DFT results

With HISS, we obtain for the (100) surface plane of SrRuPF (space group P4/nmm) (thickness t = 10.0 Å) a work function φ of 3.48 eV.
Calculations on the (110) surface of BaMgGe (space group P213) (5.1 Å film) with DFT-HSE06 yield a nearest-neighbor distance averaged over all atoms of 2.926 Å, a slab thickness d between the centres of the outermost atoms of 3.638 Å and a minimum distance between any two atoms of 2.744 Å.
With DFT-HSE06, we obtain for a (010) thin film of SrAu<sub>2</sub>AgGe (thickness ≈ 9 Å, indexed as {100} in the underlying tetragonal cell, Si substituted for the outermost Ge) a computed band-gap energy of 0.00 eV.
With DFT-r2SCAN, we obtain for Mn<sub>4</sub>FePtNi<sub>4</sub> (space group P4mm) an E<sub>f</sub> of -0.26 eV atom⁻¹.
Calculations on CsRbLiSb (space group P2<sub>1</sub>/m) with DFT-r2SCAN yield a volume of 41.4 Å^3/atom.
Calculations on the (001) surface plane of Li<sub>3</sub>Ba<sub>2</sub>TaN<sub>4</sub> (space group C2/c) (thickness t = 9.6 Å) with GW (G₀W₀@PBEsol) yield a computed band-gap energy of 2.19 eV.
Calculations on the (010) surface plane of Ti<sub>3</sub>VO<sub>8</sub> (space group Immm) (thickness t = 9.7 Å) with DFT-HSE06 yield a magnetization M of 0.08 μB per atom.
Calculations on neutral argon at an interstitial site (Ar<sub>i</sub>) in antiperovskite Rb<sub>3</sub>AuO (40 atoms/cell) with DFT-HSE06 yield a computed widest DOS gap near the Fermi level E<sub>F</sub> of 0.977 eV and a computed energy gap between occupied and unoccupied states of 0.977 eV.
Calculations on MgAl2Se4 (space group R-3m) with rVV10 yield a computed band-gap energy of 0.86 eV.
With r2SCAN+rVV10, we obtain for substitutional palladium on the zinc site (PdZn) in cubic ZnO<sub>2</sub> (1 out of 16) a total spin magnetic moment of the cell of 2 μ_B and a maximum local spin moment of 1.286 μ_B.
With DFT-r2SCAN, we obtain for neutral boron at an interstitial site (B<sub>i</sub>) in Ti<sub>3</sub>ZnN (space group Pm-3m) (35 atoms/cell) a DOS within ~0.4 eV of E<sub>F</sub> of 0.633 states/eV per atom.
With DFT-PBEsol, we obtain for In substituting for Zn in ScHfRhZn (space group P4mm) (1 in 8) a substitution energy E<sub>sub</sub> of 0.09 eV.
With DFT-PBEsol, we obtain for LaRu<sub>2</sub>NiGa<sub>4</sub> (space group R-3m) a computed band-gap energy of 0.00 eV.
With DFT-PBEsol, we obtain for substitutional hafnium on the calcium site (HfCa) (site 2 of 2) in two-layer pseudowollastonite (CaSiO<sub>3</sub>) (1 out of 6) a total spin magnetic moment of the cell of 1.938 μ_B.
With DFT-PBEsol, we obtain for Hf<sub>5</sub>TeSe<sub>7</sub> (space group Cm) an E<sub>f</sub> of -1.24 eV atom⁻¹.
Calculations on substitutional indium on the magnesium site (InMg) in Ca<sub>3</sub>MgO<sub>4</sub> (space group Cmmm) (1 out of 4) with DFT-r2SCAN yield a lattice parameter along the a axis of 6.649 Å, a b-axis lattice constant of 9.422 Å, a c lattice constant of 3.338 Å, an average bond length at the dopant site (6 nearest neighbors) of 2.436 Å and a per-atom volume change ΔV/V<sub>0</sub> of 2.832 %.